Calculated properties

crystal & space group & case & functional & remark & surface energy [J/m²] \\
\hline
IrPdGe2 (1 0 0) surface & Pmn21, no. 31 & film thickness 7.3 Å & r2SCAN+SOC & - & 1.61 \\
Ta8Ir (1 1 0) surface & I4/mmm, no. 139 & film thickness 20.5 Å & PET-OMAD-S (machine-learned potential) & - & 2.87 \\
Ca2W2N5 (0 0 1) surface & C2/m, no. 12 & film thickness 11.4 Å & r2SCAN+SOC & doubtful: it includes the strain energy of another functional's geometry & 0.82 \\
Zr2TiAl3 (10-10) surface & P63/mmc, no. 194 & film thickness 9.3 Å & BEEF-vdW & doubtful: it includes the strain energy of another functional's geometry & 1.72 \\
Mo2Al (10-11) surface & P-3m1, no. 164 & film thickness 6.6 Å & PET-MAD-S 1.6 (machine-learned potential) & - & 2.89 \\
Ba2Au6AgZn (0 1 0) surface & C2/m, no. 12 & film thickness 6.9 Å & DFT (r2SCAN) & - & 0.60 \\
MoZn3 (0001) surface & P63/mmc, no. 194 & film thickness 15.5 Å & optB86b-vdW & doubtful: it includes the strain energy of another functional's geometry & 1.91 \\
Sc6FeSe2 (10-10) surface & P-62m, no. 189 & film thickness 6.3 Å & PET-OMat-S (machine-learned potential) & - & 0.54 \\
RuNi4 (0 0 1) surface & Immm, no. 71 & film thickness 18.6 Å & DFT (PBEsol) & - & 2.56 \\
L12 Ni3Si (3 1 1) surface & - & film thickness 7.3 Å & PET-OMat-S (machine-learned potential) & - & 2.30 \\
ordered PbSe0.75Te0.25 (1 0 0) surface & Imm2, no. 44 & film thickness 15.5 Å & PET-MAD-S 1.6 (machine-learned potential) & - & 0.21 \\
Mg2IrSi2 & P4/mbm & (100) surface, 15.5 Å film & WC & doubtful: it includes the strain energy of another functional's geometry & 1.70 \\
Pd5Zn4Al & P4/mmm & (101) surface, 9.0 Å film & SG4 & doubtful: it includes the strain energy of another functional's geometry & 1.87 \\
Co2NiAl & I-4m2 & (100) surface, 7.3 Å film & DFT (r2SCAN) & doubtful: it includes the strain energy of another functional's geometry & 2.27 \\
CsMnVCl6 (11-20) surface & P312, no. 149 & film thickness 9.5 Å & MACE-MPA-0 (machine-learned potential) & - & 0.18 \\
ordered Mg0.25Cd0.5Hg0.25Te (11-20) surface & R3m, no. 160 & film thickness 6.9 Å & WC & doubtful: it includes the strain energy of another functional's geometry & 0.32 \\
ZrTaAlC & P63mc & (10-10) surface, 10.9 Å film & HSE12s & doubtful: it includes the strain energy of another functional's geometry & 2.90 \\
BaSr2Zn (1 1 0) surface & P4/mmm, no. 123 & film thickness 11.2 Å & MACE-MPA-0 (machine-learned potential) & - & 0.34 \\
Co2PtNi (1 0 0) surface & I4/mmm, no. 139 & film thickness 5.4 Å & DFT (PBEsol) & - & 2.72 \\
MgAg2GeSe4 (1 0 0) surface & I-4, no. 82 & film thickness 8.9 Å & HISS & doubtful: it includes the strain energy of another functional's geometry & 0.59 \\
IrSi (0 1 0) surface & P21/c, no. 14 & film thickness 20.5 Å & SevenNet-l3i5 (machine-learned potential) & - & 1.33 \\
LaIr2Al2 (1 0 0) surface & P4/nmm, no. 129 & film thickness 8.5 Å & optB88-vdW & doubtful: it includes the strain energy of another functional's geometry & 1.65 \\
CsRbHCl (11-20) surface & R3m, no. 160 & film thickness 9.1 Å & DFT (PBEsol) & - & 0.21 \\
Ba5Mg (1 0 0) surface & C2/m, no. 12 & film thickness 13.6 Å & MACE-MPA-0 (machine-learned potential) & - & 0.22 \\
SrCa3Rh & P-1 & (001) surface, 21.1 Å film & hybrid DFT (HSE06) & doubtful: it includes the strain energy of another functional's geometry & 0.44 \\
ordered GaAs0.5Sb0.5 (1 1 0) surface & Pmn21, no. 31 & film thickness 8.1 Å & hybrid DFT (HSE06) & - & 0.75 \\
AgZnAsO4 (1 0 0) surface & I-4, no. 82 & film thickness 5.0 Å & DFT (LDA) & doubtful: it includes the strain energy of another functional's geometry & 0.57 \\
CaIrB (1 0 0) surface & C2/m, no. 12 & film thickness 10.5 Å & hybrid DFT (HSE06) & doubtful: it includes the strain energy of another functional's geometry & 1.90 \\
WPt2 (0 0 1) surface & Cmcm, no. 63 & film thickness 11.3 Å & WC & doubtful: it includes the strain energy of another functional's geometry & 2.43 \\
eta-UO3 (1 0 0) surface & - & film thickness 13.0 Å & hybrid DFT (HSE06) & - & 0.56 \\
CaZr4Zn5 (1 0 1) surface & P4/mmm, no. 123 & film thickness 9.9 Å & GAM & doubtful: it includes the strain energy of another functional's geometry & 1.82 \\
MoPAs (1 1 0) surface & C2/m, no. 12 & film thickness 5.9 Å & DFT (r2SCAN) & - & 1.30 \\